When a Ga atom (bonded to 4 O; 3.92 Å from the defect) at interstitial H (charge +1; as a hydroxyl; nearest metals Ga at 2.4 Å, Ga at 2.5 Å, In at 2.7 Å, Ga at 2.8 Å and In at 3.5 Å) in low-density a-InGaZnO4 model with ρ = 5.53 g·cm⁻³ is calculated with HSE06 on r²SCAN geometries (remark: such values missed their lab check; a learned potential made the glass), the C_Q(⁷¹Ga) is -22.3 MHz. When a Ga atom (neighbours O at 1.83, 1.86, 1.86, 1.93 and 2.15 Å; nearest metal Zn at 2.80 Å; 2.6 Å from the defect) at interstitial H (charge +1; as a hydroxyl; nearest metals Ga at 2.6 Å, In at 2.6 Å, In at 2.6 Å, In at 3.0 Å and Zn at 3.2 Å) in amorphous In-Ga-Zn-O (In:Ga:Zn = 3:1:1) is calculated with r2SCAN meta-GGA (remark: such values missed their lab check; a learned potential made the glass), the C_Q(⁷¹Ga) is -19.6 MHz and the quadrupolar asymmetry parameter η_Q is 0.55. We ran HSE06 on r²SCAN geometries on a Ga atom (neighbours O at 1.87, 1.89, 1.91, 1.93 and 2.00 Å; nearest metal Ga at 2.84 Å; 2.24 Å from the defect) at an O vacancy (charge +2; the missing O was bonded to 1 In and 2 Ga; nearest metals In at 2.2 Å, Ga at 2.2 Å, Ga at 2.3 Å, In at 3.4 Å and Zn at 3.4 Å) in amorphous In-Ga-Zn-O (In:Ga:Zn = 2:3:1) (remark: such values missed their lab check; a learned potential made the glass) and found that its C_Q(⁷¹Ga) is 18.4 MHz and its quadrupolar asymmetry parameter η_Q is 0.35. We ran HSE06 on r²SCAN geometries on a Ga atom (bonded to 4 O; 3.19 Å from the defect) at interstitial H (charge -1; as H on metal; nearest metals In at 1.8 Å, Ga at 2.2 Å, Ga at 2.7 Å, Zn at 3.1 Å and In at 3.1 Å) in amorphous In-Ga-Zn-O (In:Ga:Zn = 1:2:1) (remark: such values missed their lab check; a learned potential made the glass; usually not the lowest form at this charge) and found that its C_Q(⁷¹Ga) is -18.9 MHz. When a Ga atom (bonded to 4 O; 3.72 Å from the defect) at interstitial H (charge -1; as H on metal; nearest metals Zn at 1.6 Å, Ga at 1.8 Å, Zn at 2.8 Å, Zn at 2.9 Å and Ga at 2.9 Å) in amorphous In-Ga-Zn oxide (In:Ga:Zn = 1:3:2) is calculated with HSE06 on r²SCAN geometries (remark: such values missed their lab check; a learned potential made the glass; usually not the lowest form at this charge), the C_Q(⁷¹Ga) is -13.7 MHz. When a Ga atom (bonded to 4 O; 3.21 Å from the defect) at an O vacancy (charge +2; the missing O was bonded to 4 Ga; nearest metals Ga at 1.9 Å, Ga at 2.1 Å, Ga at 2.4 Å, Ga at 2.6 Å and Ga at 3.1 Å) in amorphous form of Ga2O3 is calculated with LAK on r²SCAN geometries (remark: such values missed their lab check; a learned potential made the glass), the C_Q(⁷¹Ga) is 12.9 MHz. When a Ga atom (bonded to 5 O at 1.84 to 2.11 Å) in amorphous In-Ga-Zn-O (In:Ga:Zn = 3:2:1) (defect-free, quenched sample 1) is calculated with LAK on r²SCAN geometries (remark: such values missed their lab check; a learned potential made the glass), the C_Q(⁷¹Ga) is 20.6 MHz. When a Ga atom (bonded to 5 O; to 4 O without the defect; 1.83 Å from the defect) at an O vacancy (charge +2; the missing O was bonded to 3 Ga; nearest metals Ga at 1.8 Å, Ga at 2.1 Å, Ga at 2.3 Å, In at 2.8 Å and Ga at 3.3 Å) in amorphous In-Ga-Zn-O (In:Ga:Zn = 1:4:1) is calculated with HSE06 on r²SCAN geometries (remark: such values missed their lab check; a learned potential made the glass; includes a lasting rearrangement of the glass), the C_Q(⁷¹Ga) is -13.4 MHz. When a Ga atom (bonded to 4 O; 3.44 Å from the defect) at interstitial H (charge +1; as a hydroxyl; nearest metals Ga at 2.3 Å, Ga at 2.4 Å, Ga at 2.5 Å, Ga at 2.5 Å and Ga at 3.1 Å) in amorphous Ga-Zn mixed oxide with a molar Ga-to-Zn ratio of 5:1 is calculated with r2SCAN meta-GGA (remark: such values missed their lab check; a learned potential made the glass), the C_Q(⁷¹Ga) is -14.9 MHz and the quadrupolar asymmetry parameter η_Q is 0.63. When a Ga atom (bonded to 4 O at 1.83 to 1.85 Å) in amorphous Ga-Zn mixed oxide with a molar Ga-to-Zn ratio of 2:1 (defect-free, quenched sample 2) is calculated with HSE06 on r²SCAN geometries (remark: such values missed their lab check; a learned potential made the glass), the C_Q(⁷¹Ga) is 9.7 MHz. When a Ga atom (bonded to 5 O at 1.86 to 2.00 Å) in amorphous In-Ga-Zn oxide (In:Ga:Zn = 1:1:2) (defect-free, quenched sample 3) is calculated with HSE06 on r²SCAN geometries (remark: such values missed their lab check; a learned potential made the glass; the sign means little, as η is near 1), the C_Q(⁷¹Ga) is -18.3 MHz. We ran r2SCAN meta-GGA on a Ga atom (bonded to 4 O; 3.39 Å from the defect) at interstitial H (charge +1; as a hydroxyl; nearest metals Zn at 2.4 Å, Ga at 2.5 Å, In at 2.7 Å, Zn at 2.8 Å and Ga at 3.1 Å) in amorphous In-Ga-Zn-O (In:Ga:Zn = 2:1:1) (remark: such values missed their lab check; a learned potential made the glass) and found that its C_Q(⁷¹Ga) is 23.2 MHz and its quadrupolar asymmetry parameter η_Q is 0.65. We ran r2SCAN meta-GGA on a Ga atom (bonded to 4 O; 2.95 Å from the defect) at interstitial H (charge -1; as a hydroxyl; nearest metals Zn at 2.5 Å, Zn at 2.6 Å, Zn at 2.6 Å, In at 2.9 Å and In at 2.9 Å) in amorphous In-Ga-Zn oxide (In:Ga:Zn = 5:1:3) (remark: such values missed their lab check; a learned potential made the glass; metals trap two of the electrons, and in HSE06 such forms are almost never as stable as charge +1; includes a lasting rearrangement of the glass) and found that its C_Q(⁷¹Ga) is -12.7 MHz and its quadrupolar asymmetry parameter η_Q is 0.71. When a Ga atom (with a share of the trapped electrons; neighbours O at 1.82, 2.00 and 2.01 Å; H at 2.18 Å; nearest metal Ga at 2.46 Å; 1.61 Å from the defect) at an O vacancy holding one H (charge -1; as H on metal; the missing O was bonded to 2 Ga and 1 Zn; nearest metals Ga at 1.6 Å, Ga at 1.7 Å, Zn at 2.1 Å, Zn at 2.6 Å and Zn at 3.5 Å) in amorphous Ga-Zn oxide (Ga:Zn = 1:2) is calculated with HSE06 on r²SCAN geometries (remark: such values missed their lab check; a learned potential made the glass; metals trap two of the electrons, and in HSE06 such forms are almost never as stable as charge +1), the C_Q(⁷¹Ga) is -34.1 MHz and the quadrupolar asymmetry parameter η_Q is 0.73. We ran r2SCAN meta-GGA on a Ga atom (bonded to 4 O; 3.61 Å from the defect) at an O vacancy holding one H (charge -1; as H on metal; the missing O was bonded to 3 In; nearest metals In at 2.1 Å, In at 2.1 Å, In at 3.1 Å, In at 3.6 Å and Ga at 3.7 Å) in amorphous In-Ga-Zn-O (In:Ga:Zn = 10:1:1) (remark: such values missed their lab check; a learned potential made the glass; it may ionize in a larger cell; metals trap two of the electrons, and in HSE06 such forms are almost never as stable as charge +1; includes a lasting rearrangement of the glass) and found that its C_Q(⁷¹Ga) is -16.0 MHz and its quadrupolar asymmetry parameter η_Q is 0.26. We ran r2SCAN meta-GGA on a Ga atom (bonded to 4 O at 1.79 to 1.95 Å) in amorphous In-Ga mixed oxide with a molar In-to-Ga ratio of 1:5 (defect-free, quenched sample 1) (remark: such values missed their lab check; a learned potential made the glass) and found that its C_Q(⁷¹Ga) is 27.0 MHz and its quadrupolar asymmetry parameter η_Q is 0.88.